Simulation summary

compound; symmetry; system; theory; remark; result
2H-MoSe2; -; Er_Mo; r²SCAN+rVV10; the spin is unsure; "unpaired electrons outside 4f shells (charge -2) 1; unpaired electrons outside 4f shells (charge -3) 0.0"
argutite (GeO2); -; Gd-on-Ge substitution; r²SCAN; -; "unpaired electrons outside 4f shells (charge 0) 1; unpaired electrons outside 4f shells (charge -1) 0.0"
Dy2O3; Ia-3; Be_Dy, substitutional site 8a, coordination number 6 with O ligands, mean bond length at the site 2.28 Å; r²SCAN; -; "unpaired electrons outside 4f shells (charge +3) 0.0; unpaired electrons outside 4f shells (charge +2) 1; unpaired electrons outside 4f shells (charge +1) 0.0; unpaired electrons outside 4f shells (charge 0) 1; unpaired electrons outside 4f shells (charge -1) 0.0"